Simulation summary

a-Ge27Se26Te26S21 was studied in r2SCAN+rVV10 (remark: a learned potential made the glass), where its electronic contribution to the dielectric constant equals 7.66 and its static relative permittivity equals 11.9. amorphous Al31Ti24B23Si22 oxide was studied in r2SCAN+rVV10 (remark: a learned potential made the glass), where its electronic contribution to the dielectric constant equals 2.90 and its static relative permittivity equals 7.38. a-As47Ge9Te44 was studied in r2SCAN+rVV10 (remark: a learned potential made the glass), where its electronic contribution to the dielectric constant equals 14.1 and its static relative permittivity equals 22.1. Within r2SCAN+rVV10, amorphous 75.8SiO2–24.2Y2O3 (mol%) (remark: a learned potential made the glass) is found to have an electronic contribution to the dielectric constant of 2.87 and a static relative permittivity of 9.53. Within r2SCAN+rVV10, amorphous 80ZrO2–20HfO2 (mol%) (remark: a learned potential made the glass) is found to have an electronic contribution to the dielectric constant of 4.60 and a static relative permittivity of 23.8. Within r2SCAN+rVV10, amorphous Pb50Ba35Bi15 oxide (remark: a learned potential made the glass) is found to have an electronic contribution to the dielectric constant of 4.64 and a static relative permittivity of 15.7. Within r2SCAN+rVV10, a-Ge21As20S59 (remark: a learned potential made the glass) is found to have an electronic contribution to the dielectric constant of 5.40 and a static relative permittivity of 7.53. Within r2SCAN+rVV10, amorphous 24Ta2O5–9.3Bi2O3–66.7TeO2 (mol%) (remark: a learned potential made the glass) is found to have an electronic contribution to the dielectric constant of 4.64 and a static relative permittivity of 25.4. Within r2SCAN+rVV10, amorphous 83.7SnO2–16.3In2O3 (mol%) (remark: a learned potential made the glass) is found to have an electronic contribution to the dielectric constant of 4.39 and a static relative permittivity of 17.0. Within r2SCAN+rVV10, amorphous 52.4In2O3–29ZnO–8.9Ga2O3–9.7SiO2 (mol%) (remark: a learned potential made the glass) is found to have an electronic contribution to the dielectric constant of 4.23 and a static relative permittivity of 15.2. Within r2SCAN+rVV10, amorphous 35.3B2O3–32.8Al2O3–31.9BaO (mol%) (remark: a learned potential made the glass) is found to have an electronic contribution to the dielectric constant of 2.55 and a static relative permittivity of 7.77. amorphous Hf68Al20Zr12 oxynitride with 28% N was studied in r2SCAN+rVV10 (remark: a learned potential made the glass), where its electronic contribution to the dielectric constant equals 5.02 and its static relative permittivity equals 22.3. Within r2SCAN+rVV10, amorphous Bi13Al8Te79 oxide (remark: a learned potential made the glass) is found to have an electronic contribution to the dielectric constant of 4.54 and a static relative permittivity of 27.1. Within r2SCAN+rVV10, amorphous 91.3SiO2–5.4Al2O3–3.3P2O5 (mol%) (remark: a learned potential made the glass; the cells have voids) is found to have an electronic contribution to the dielectric constant of 2.16 and a static relative permittivity of 3.96. amorphous 72SiO2–28ZnO (mol%) was studied in r2SCAN+rVV10 (remark: a learned potential made the glass), where its electronic contribution to the dielectric constant equals 2.37 and its static relative permittivity equals 5.64. amorphous 66.7SiO2–19Al2O3–14.3ZrO2 (mol%) was studied in r2SCAN+rVV10 (remark: a learned potential made the glass), where its electronic contribution to the dielectric constant equals 2.54 and its static relative permittivity equals 6.22.